1. AgAuCl$_4$ (silver tetrachloroaurate) (C2/c, No. 15): LDA (remark: without LO-TO splitting) highest-frequency Γ mode without LO–TO splitting 336 cm^-1
2. BaHfAs2O8 (C2/m), on the lattice of BaTiAs2O8: r²SCAN (remark: without LO-TO splitting) highest-frequency Γ mode without LO–TO splitting 971 cm^-1
3. TaAg$_3$S$_2$Te$_2$ (C2, No. 5): r²SCAN (remark: without LO-TO splitting) highest-frequency Γ mode without LO–TO splitting 396 cm^-1
4. zinc-blende magnesium selenide, (111) plane strained biaxially by +2.25%: HSE06 (remark: without LO-TO splitting) highest-frequency Γ mode without LO–TO splitting 264 cm^-1
5. Cu$_2$Cd$_2$Ca$_3$As$_4$ (P-3m1, No. 164), in the unit cell of Ca$_3$Mg$_2$Cu$_2$As$_4$: HSE06 (remark: without LO-TO splitting) highest-frequency Γ mode without LO–TO splitting 246 cm^-1
6. In$_2$AuPd (P-3m1, No. 164), (0001) plane strained biaxially by +3%, remaining dimensions unchanged: LDA (remark: without LO-TO splitting) highest-frequency Γ mode without LO–TO splitting 193 cm^-1
7. hexagonal tungsten carbide, uniaxially strained by +1.6% along [0001]: optPBE-vdW (remark: without LO-TO splitting) highest-frequency Γ mode without LO–TO splitting 580 cm^-1
8. SiGe$_9$ (I-4m2, No. 119), uniaxially strained by +1.6% along [110], zero transverse strain: r²SCAN (remark: without LO-TO splitting) highest-frequency Γ mode without LO–TO splitting 391 cm^-1